DFT results

According to r²SCAN, TiRhPtCu [F$\bar{4}$3m] has a colour CIELAB (L*) of 79, a colour CIELAB (a*) of -5, a colour CIELAB (b*) of -3 and a colour CIELAB (C*) of 6. At the r²SCAN level, FeCo$_5$In$_4$ [P4/mmm] shows an absorption of a small sphere in water (400 to 700 nm) of 15 μm²/μm³ and an absorption of a small sphere in water (700 to 1350 nm) of 5.9 μm²/μm³. At the r²SCAN level, HfIrZn$_{11}$ [C2/m] shows a volume of 14.6 Å³/atom. According to r2SCAN+rVV10, C$_{12}$H$_{14}$CoN$_4$O$_5$Se$_2$ [P$\bar{1}$] has a mean Bader charge (Co) of 1.47 e, a mean Bader charge (C) of 0.28 e, a mean Bader charge (O) of -1.03 e, a mean Bader charge (N) of -1.11 e, a mean Bader charge (H) of 0.34 e and a mean Bader charge (Se) of -0.02 e. According to r2SCAN + SOC, AlTi$_4$Te$_8$ [F$\bar{4}$3m] has an orbital moments (spins along [1 −1 −1], Ti) of -0.002 μB and an orbital moments (spins along [110], Ti) of -0.016 μB. At the r²SCAN level, Fe$_3$Ni$_4$ [Immm] shows a log moment slope with log volume of 0.54 and a hydrostatic bulk modulus of 196 GPa. According to r²SCAN, Ti$_5$Ge$_3$C [P6$_3$/mcm] has a nearest neighbours (Ti–C) of 2.15 Å, a nearest neighbours (Ti–Ge) of 2.64 Å and a nearest neighbours (Ti–Ti) of 2.64 Å. At the r²SCAN level, CrAu$_6$Ga [Fmmm] shows a volume of 17.0 Å³/atom.